First-principles data

crystal, system, theory, remark, result
α-cristobalite SiO2(101) slab with single (Q3) silanols at a coverage of 4.9 nm⁻², "surface O atom (bonded to Si, and to Si of the adsorbate; 0.1 Å above the adsorbate-free surface's top heavy atom) beside the adsorbed product of the step O-Si(SiCl3)Cl2* + H → O-Si(SiCl3)Cl* + HCl (earlier: Si2Cl6 binds at O-H and loses Cl as HCl; SiCl3 = trichlorosilyl), 0.61 nm⁻² coverage", HSE06 ΔSCF on r2SCAN+rVV10 geometries, "its lab check passed, but had no case like this; the product may have lower forms", "core-level O 1s binding energy (from the vacuum level of the adsorbate-free surface, calibrated to one measured line) 537.91 eV; core-level O 1s binding-energy shift (relative to the substrate's own line) -0.04 eV"
"OH-terminated m-HfO2(-111) (terminal OH: 2.3 nm⁻², bridging OH: 2.3 nm⁻²)", "surface O atom (bonded to 2 H and Hf; donating an H bond to O; 0.1 Å above the adsorbate-free surface's top heavy atom) beside intact adsorbed AlEt3, 0.76 nm⁻² coverage", r2SCAN ΔSCF on r2SCAN+rVV10 geometries, "its lab check passed, but had no case like this; a bond of the surface opens", "core-level O 1s binding energy (from the vacuum level of the adsorbate-free surface, calibrated to one measured line) 538.60 eV; core-level O 1s binding-energy shift (relative to the substrate's own line) 3.40 eV; initial-state part of the O 1s shift (relative to the substrate's own line) 1.69 eV; final-state (screening) part of the O 1s shift (relative to the substrate's own line) 1.71 eV"
surface-hydroxylated (0001) α-Al2O3 (areal density of bridging OH = 15.3 nm⁻²), "surface O atom (bonded to 2 Al, and to Si of the adsorbate; accepting an H bond from O; 0.1 Å above the adsorbate-free surface's top heavy atom) beside the adsorbed product of the step O-H* + Si(OEt)4 → O-Si(OEt)3* + EtOH, 0.73 nm⁻² coverage", r2SCAN ΔSCF on r2SCAN+rVV10 geometries, "its lab check passed, but had no case like this; the product may have lower forms", "core-level O 1s binding energy (from the vacuum level of the adsorbate-free surface, calibrated to one measured line) 535.43 eV; core-level O 1s binding-energy shift (relative to the substrate's own line) 1.19 eV; initial-state part of the O 1s shift (relative to the substrate's own line) 0.84 eV; final-state (screening) part of the O 1s shift (relative to the substrate's own line) 0.35 eV"